Simulation summary

Y2W2C3 [C2/m] by r2SCAN => V/N 14.8 Å3/atom
ZrRhIrPt [Pmmm] by r2SCAN => V/N 15.6 Å3/atom
La3Au4In4 [Immm] by r2SCAN => V/N 24.7 Å3/atom
U2Nb3Ge4 [Pnma] by r2SCAN => V/N 19.1 Å3/atom
C16H26Cl2N4O4Pt [P-1] by r2SCAN+rVV10 => V/N 9.0 Å3/atom
Ba4AlSb4 [P42/nmc] by r2SCAN+rVV10 => V/N 39.6 Å3/atom
SrSc4Te6 [Cmcm] by r2SCAN+rVV10 => V/N 28.5 Å3/atom
Ti8PtAg3 [P4/mmm] by r2SCAN => V/N 16.9 Å3/atom